Q: What does GGA-PBE give for BiMgSbSe$_{4}$ (space group C2/m) (+1% [100] uniaxial strain) (remark: doubtful: the differences between the cells may be largely numerical noise or rounding)?
A: The hole mass (harmonic mean over directions) is 0.983 m_e.